DFT results

Within HSE06, a 2D form of MoTe2 (molybdenum ditelluride) is found to have an EA of 3.64 eV.